[r2SCAN] ThCo2 (P6/mmm) (remark: doubtful: the average over energy may be far from the value at the Fermi level itself, and can even change the other way): density of states within about 0.2 eV of the Fermi level = 1.242 states/eV per atom
[PBEsol] TiTa2NbC4 (Cmmm): density of states within about 0.2 eV of the Fermi level = 0.326 states/eV per atom
[RPBE] hcp Sr (P63/mmc): density of states within about 0.2 eV of the Fermi level = 1.409 states/eV per atom, mean Fermi velocity = 2.886 10⁵ m/s
[TPSS] rhombohedral Sn₂ZrAg₂Sr (No. 160), -1.6% biaxial strain in the (0001) plane: density of states within about 0.2 eV of the Fermi level = 0.213 states/eV per atom
[r2SCAN] WTiV2Si4 (Pmm2): density of states within about 0.2 eV of the Fermi level = 0.436 states/eV per atom
[r²SCAN+SOC] TiSTe, atomically thin sheet, +1% uniaxial strain along a shortest lattice vector (remark: doubtful): density of states within about 0.2 eV of the Fermi level = 0.265 states/eV per atom
[LAK] trigonal Ni₂Si₃ (No. 164): density of states within about 0.2 eV of the Fermi level = 0.440 states/eV per atom
[LAK] trigonal Mo₃TiCN₃ (No. 156), -0.8% biaxial strain in the (0001) plane: density of states within about 0.2 eV of the Fermi level = 0.296 states/eV per atom
[PBEsol] NiAs-type BiPt: density of states within about 0.2 eV of the Fermi level = 0.456 states/eV per atom, mean Fermi velocity = 9.014 10⁵ m/s, melting point = 1068 K
[LDA] orthorhombic Ni₂GeTi (No. 59): density of states within about 0.2 eV of the Fermi level = 0.524 states/eV per atom
[r2SCAN] cubic FeTiSr₂O₆ (No. 225), +1.5% uniaxial strain along [110] (remark: doubtful): density of states within about 0.2 eV of the Fermi level = 0.144 states/eV per atom, spin polarisation near the Fermi level = 96.91 %, largest spin moment on one atom = 3.387 μB, energy relative to the unstrained cell = -17.38 meV/atom
[PBEsol] orthorhombic NiGe: density of states within about 0.2 eV of the Fermi level = 0.326 states/eV per atom